First-principles data

| Compound | Space group | Case | Method | Remark | Result | expt. |
|---|---|---|---|---|---|---|
| amorphous HfO2 with 6.7 OH per nm² | - | imidazole adsorbed, 1.19 nm² cell | HSE06-D3(BJ)//r²SCAN+rVV10 | not checked against measurements; one patch of a glass that a learned potential made | energy of molecular adsorption, with negative values meaning bound -1.57 eV | - |
| the gas-phase reaction B(NMe2)2(OiPr) → B(NMe2)2 + OiPr | - | - | PBE0-D3(BJ) | - | initial-state B-O bond length for the ligand that is lost 1.386 Å; Wiberg-Mayer bond order to the leaving group (total) 1.03; k_rel (relaxed force constant) of the bond undergoing dissociation 524 N/m; Q_Bader(L), L = leaving ligand, reactant geometry -0.81 e; unrelaxed electronic dissociation energy 540 kJ/mol | - |
| hydroxylated (101) surface of α-cristobalite SiO₂, 4.9 OH nm⁻², all single silanols | - | reaction O-H* + Cu(dmap)2 → O-Cu(dmap)* + Hdmap (first ligand exchange; dmap = 1-dimethylamino-2-propoxo), lateral cell area of 1.63 nm² | ωB97M-V//r²SCAN+rVV10 | r2SCAN+rVV10 missed its lab check on barriers | surface reaction barrier from the adsorbed reactant, E_act 0.08 eV; ΔE_TS with reactants at infinite separation as reference -1.83 eV; barrier for the back reaction of the adsorbed products 0.10 eV; overall reaction barrier, maximum energy rise from any state to a subsequent state, including product desorption 1.55 eV | - |
| m-ZrO₂(1̄11) hydroxylated with 4.5 bridging OH nm⁻² | - | reaction Ru(tmm)(CO)3 → Ru(tmm)(CO)2* + CO (Ru(tmm)(CO)3 = tricarbonyl(trimethylenemethane)ruthenium) at a full inhibitor layer of acetic acid (bound by AcOH + OH* → C2H3O2* + H2O; 4.5 per nm²), slab cell with a surface area of 1.33 nm² | rev-vdW-DF2//r²SCAN+rVV10 | not checked against measurements; from a constrained structure, not a true saddle | ΔE‡ relative to the separated reactants 3.05 eV; E_TS − E_IS, with the adsorbed state as initial state (IS) 3.64 eV; inhibitor-induced shift in transition-state energy (inhibited minus uninhibited surface, each at its best site) 2.13 eV | - |
| wurtzite-type GaN with scandium substituted on 45.8% of the cation sites | - | cell relaxed to zero stress, single Ga₂₆Sc₂₂N₄₈ SQS, all units switched together via the layered hexagonal phase | HSE06 on r²SCAN+rVV10 geometries | - | computed energy band gap (at the transition state) 2.8 eV | - |
| IGZO | P2/m, #10 | silicon–oxygen complex (Si_Ga–Oᵢ), Ga and Zn ordered in rows, charge 0, spin 1/2, about C1 symmetry, nucleus: O with 1 Si at 1.70 Å and 1 Ga at 1.83 Å, 2.02 Å from the atom with the most spin | hybrid DFT (HSE06) | this charge is never the stable one | smallest-magnitude principal value of the ¹⁷O hyperfine tensor 0.03 MHz; intermediate-magnitude principal value of the ¹⁷O hyperfine tensor 0.83 MHz; principal component of A(¹⁷O) with the largest absolute value -214 MHz; core spin-polarisation contribution to A_iso(¹⁷O) 60.7 MHz | - |
| non-crystalline In-Ga oxide of metal composition In:Ga = 1:1 | - | O atom (bonded to 2 In and 1 Ga at 1.90 to 2.12 Å), pristine, quenched model 1 | DFT (r2SCAN) | such values missed their lab check; a learned potential made the glass | ¹⁷O C_Q 4.56 MHz; EFG asymmetry parameter η 0.22 | - |
| Ru(0001), with a full layer of H in fcc hollows | - | C atom (in C6H19N2Si, which has no bond to the surface; bonded to 3 H and Si; C-Si 1.84 Å) of reacted SiMe2(NMe2)2 (turned into C6H19N2Si (with H from the slab, with no bond to the surface)), coverage 0.99 per nm² | r²SCAN+rVV10 | other products may be lower | d_C-H 1.09 Å; vertical distance above the highest heavy atom of the adsorbate-free surface 3.9 Å | - |
| non-crystalline In-Zn oxide of metal composition In:Zn = 1:3 | - | O atom (bonded to 3 Zn; to 4 Zn without the defect; 1.49 Å from the defect) at interstitial H (charge -1; as a hydroxyl; nearest metals Zn at 2.3 Å, Zn at 2.3 Å, Zn at 2.4 Å, Zn at 2.5 Å and Zn at 2.7 Å) | HSE06 on r²SCAN geometries | such values missed their lab check; a learned potential made the glass; it may ionize in a larger cell; metals trap two of the electrons, and in HSE06 such forms are almost never as stable as charge +1; includes a lasting rearrangement of the glass | ¹⁷O C_Q 3.39 MHz | - |
| reaction of Ga(OH)₂(H₂O)–OGa(OH)₂(H₂O) (model compound for Ga₂O₃) with HF and the H₃O⁺ ion that cleaves the Ga–O linkage in water | - | explicit solvation by 3 extra waters, 1 molar etchant in preassociated form, bond from metal to entering group formed first | PBE0-D3(BJ)/SMD//B3LYP-D4 | this method missed its lab check; includes the metal's uptake of water; the metal may hold too few waters; forms with a further bridge, which can be much lower, were left out | free energy of the pre-reaction complex with respect to the isolated reactants at 25 °C -33.7 kJ/mol; Gibbs free energy of the first transition state (Ga-F bond formation) relative to the separated reactants at 25 °C -14.1 kJ/mol; G(intermediate) − G(separated reactants) at 25 °C (bond intact, new non-aqua ligand on the metal) -73.3 kJ/mol; ΔG‡ of the second TS (Ga–O scission with H transfer, 25 °C) measured from the separated reactants -27.1 kJ/mol; free energy of the product complex with respect to the isolated reactants at 25 °C -47.4 kJ/mol | - |
| H-terminated Si(100)-(2×1), one H per surface dimer atom | - | reaction Si-H* + GeCl4 → Si-GeCl3* + HCl, A = 1.18 nm², P = 10 Pa | transition-state theory on r²SCAN+rVV10 | this method missed its lab check on sticking probabilities; other bonds change too; with estimated vibrations | log10 of net reaction events per site per second at 150 °C, disregarding competing reactions -14.6; log10 of net reaction events per site per second at 250 °C, disregarding competing reactions -11.6; log10 of net reaction events per site per second at 350 °C, disregarding competing reactions -9.5; log10 of net reaction events per site per second at 450 °C, disregarding competing reactions -7.9 | - |
| amorphous In-Ga-Zn oxide (In:Ga:Zn = 1:3:2) | - | Zn atom (bonded to 4 O; 3.35 Å from the defect) at interstitial H (charge -1; as a hydroxyl; nearest metals Zn at 2.6 Å, In at 2.6 Å, In at 2.7 Å, Ga at 3.0 Å and Ga at 3.1 Å) | DFT (r2SCAN) | not checked against measurements; a learned potential made the glass; metals trap two of the electrons, and in HSE06 such forms are almost never as stable as charge +1; without the cell's charged background, about 0.2 eV higher per unit of positive charge; with the core hole its sign may differ | initial-state ΔBE(Zn 1s) vs. the Zn mean in the defect-free film -0.59 eV; initial-state ΔBE(Zn 1s) vs. the same atom without the defect 0.01 eV | - |
| SrPd₃O₄ | Pm3̄n, #223 | - | DFT (r2SCAN) | - | a-axis length 5.843 Å | a = 5.826 Å (NaxPt3O4 type, X-ray powder diffraction) |
| Te substitutional at the S site of freestanding single-layer GaS | - | - | r²SCAN+rVV10 | not checked against measurements | formation energy of the neutral defect relative to solid Te and α-S 0.97 eV | - |
| H_i in a-In-Ga-Zn-O (In:Ga:Zn = 3:1:1) | - | local coordination 2 In, mean of 11 sites | hybrid DFT (HSE06) | a learned potential made the glass; probably too shallow; leaves out levels buried in the valence band | filled Kohn-Sham level of H relative to the conduction band minimum, charge -1 -1.84 eV | - |
| Pca2₁ Hf₀.₅Zr₀.₅O₂ with 3.12% Zn on cation sites, compensated by vacancies on 1.56% of O sites | - | zero stress, single Zr₁₆Hf₁₅ZnO₆₃ SQS, lowest-energy unconstrained switching path found, 32 f.u. reversed | HSE06 on r²SCAN+rVV10 geometries | not checked against measurements | energy barrier for polarization reversal 37.2 meV per formula unit | - |